Calculated properties

DFT-r2SCAN predicts that CoNi6Ge (space group Fm-3m) has a volume of 10.9 Å³/atom.